Calculated properties

crystal  system  functional  remark  S local vibrational mode (LVM) frequency, lowest of three, host frozen [1/cm]  middle of the three vibrational frequencies of S (host atoms fixed) [1/cm]  highest of the three vibrational frequencies of S (host atoms fixed) [1/cm]
subsurface S_i in Pd(111)  S: 1.7 at./nm², strongest-binding site ≤ 2.15 Å deep  rev-vdW-DF2  a host atom moved far off its site  246  284  383